With HSE12, we obtain for a thin (100)-oriented layer of Rb₂NaMnF₆ (thickness ~12 Å, Br replacing the outermost F atoms) (remark: doubtful: this k-mesh is coarse for a metal) an electron work function of 5.34 eV.

With vdW-DF-C09, we obtain for the (001) tetragonal YNbSi surface (space group I4/mmm) (15.5 Å slab) an electron work function of 2.00 eV.

With r2SCAN meta-GGA, we obtain for the (101) tetragonal MoIr₃Al₂ surface (space group P4/mmm) (13.8 Å slab) an electron work function of 4.23 eV.

Calculations on the (110) cubic TiTaW₂ surface (space group F-43m) (6.7 Å slab) with r2SCAN meta-GGA yield an electron work function of 4.78 eV.

Calculations on the (11-20) rhombohedral BaAu₃Si surface (space group R3m) (13.5 Å slab) with DFT (PBEsol) (remark: doubtful: the cells may differ in a second way, such as a distortion that only some of them made, so their differences needn't come from the stated change) yield an electron work function of 3.86 eV.

Calculations on the (110) monoclinic V₂TaNb₂C₅ surface (space group C2/m) (11.6 Å slab) with HSE06 hybrid DFT yield an electron work function of 4.20 eV.

Calculations on a (101) film of BaMg (about 12 Å thick, with La for the outermost Ba) with vdW-DF-cx yield an electron work function of 3.35 eV.

Calculations on the (001) surface of MnIr2Ni6 (space group P-1) (10.8 Å film) with DFT (PBEsol) (remark: not the ground state) yield an electron work function of 4.67 eV.

Calculations on a thin (100)-oriented layer of YbCuSb₂ (thickness: approx. 13 Å) with DFT-LDA yield an electron work function of 4.09 eV.

With DFT (PBEsol), we obtain for the (0001) rhombohedral Co₃Ga₂Al₂ surface (space group R-3m) (19.2 Å slab) an electron work function of 4.85 eV.

Calculations on a thin (110)-oriented layer of Ta₄VMo (thickness ~9 Å, Cr replacing the outermost V atoms) with DFT (PBEsol) yield an electron work function of 4.69 eV.

With optB88-vdW, we obtain for a (010) film of Y2ScRh3 (about 14 Å thick ({110} on the underlying cubic axes), with Ir for the outermost Rh) an electron work function of 3.76 eV.

With r2SCAN meta-GGA, we obtain for the (110) surface of SrNiSi (space group P213) (8.8 Å film) an electron work function of 2.35 eV.

With DFT (PBEsol), we obtain for a thin (110)-oriented layer of LaO (thickness: approx. 10 Å) an electron work function of 2.29 eV.

Calculations on a thin (10-10)-oriented layer of Ca₂MgRh₃ (≈10-Å-thick layer with the outermost Ca substituted by La, indices in the ordered crystal's lattice basis) with HSE06 hybrid DFT yield an electron work function of 2.70 eV.

Calculations on the (110) tetragonal MoRu₂Si surface (space group P4/mmm) (4.0 Å slab) with r2SCAN+SOC yield an electron work function of 4.70 eV.